DFT results

Cs2TaCl4I2 in I4/mmm | HISS+SOC (remark: doubtful: the average over energy may be far from the value at the Fermi level itself, and can even change the other way) | N(E) within ~0.2 eV of E_F 0.549 states/eV per atom
NaLaIn2I6 in R3 | vdW-DF-C09 (remark: doubtful: it relaxed to a cell whose proportions differ from the given one's by over 8%) | harmonic mean of the directional hole effective masses 1.545 m₀
Cs2ScI5 in P4/mmm, +0.75% uniaxial strain along [001] | HSE | theoretical band gap 3.07 eV
CS2 in Pbcn, under an applied pressure of 1.5 GPa | rVV10 | enthalpy relative to the P42/mnm phase -11.25 meV per atom
YFeC2 in P4/nmm, at the lattice parameters of LuFeC2 | HSE | N(E) within ~0.2 eV of E_F 0.287 states/eV per atom | spin polarization near the Fermi level 8.66 % | max. atomic spin moment m_s 2.041 μB
Re3Pt12Cu in P4/mmm, +4.5% shear strain between [001] and [100] | PBEsol+SOC | theoretical band gap 0.00 eV
RuGaO3 in R-3 | HSE | net magnetic moment μ 0.20 μ_B/atom
CoNiAgCu in Pmm2 | DFT-LDA | average volume per atom 11.8 Å3/atom
Pb2Sc2O5 in P4/mmm, on the lattice of Ba2Sc2O5 | MN12-SX | theoretical minimum direct band gap 1.928 eV
NbAs2 in C2/m | PBE0 (remark: doubtful) | theoretical minimum direct band gap 0.746 eV
LuCoF5 in C2/c | GGA-PBEsol | average volume per atom 14.0 Å3/atom
MgPb3Sn2S6 in P3m1, biaxially strained by -1% in the (0001) plane | r²SCAN | average volume per atom 24.2 Å3/atom
La2ScFeO6 in P-6m2 | r²SCAN | harmonic mean of the directional hole effective masses 1.257 m₀ | max. atomic spin moment m_s 4.053 μB
Au2AgSn4 in R-3m | MS-PBEl | theoretical band gap 0.00 eV
Y2CoCrO6 in R-3 | HSEsol | max. atomic spin moment m_s 2.509 μB
TaZrCoSi2 in C2/m | DFT-LDA | N(E) within ~0.2 eV of E_F 0.481 states/eV per atom
CTe2 in P42/mnm | rVV10 | theoretical band gap 0.43 eV
Cu8Sn in I4/mmm | r²SCAN | elastic stiffness coefficient c33 179.3 GPa | elastic stiffness coefficient c44 70.98 GPa | VRH Poisson's ratio 0.360 | polycrystalline P-wave velocity 4.710 km/s | polycrystalline transverse sound velocity 2.200 km/s | Debye temperature from elastic constants 317.1 K
Sr2YRuO6 in P4/mmm | r²SCAN | average volume per atom 14.2 Å3/atom
ordered Ba0.25Ca0.75O3 in C2 | r²SCAN0 | theoretical minimum direct band gap 5.799 eV | median ħω of optical transitions 13.60 eV
FrTlMnF5 in Pmmm | AK13 | harmonic mean of the directional hole effective masses 3.021 m₀ | max. atomic spin moment m_s 3.794 μB
L12 TiPt3 in Pm-3m | HSE (remark: doubtful) | N(E) within ~0.2 eV of E_F 0.180 states/eV per atom | mean Fermi velocity ⟨v_F⟩ 4.260 10⁵ m/s
β-HgS in F-43m | DFT-LDA (remark: doubtful: it includes the strain energy of another functional's geometry) | total-energy difference E − E_P3221 -13.88 meV per atom
MgZrTe2 in P63/mmc | PET-OMat-S (machine-learned potential) | elastic stiffness coefficient c44 45.72 GPa | VRH Poisson's ratio 0.240 | polycrystalline P-wave velocity 4.260 km/s | polycrystalline transverse sound velocity 2.490 km/s | Debye temperature from elastic constants 280.1 K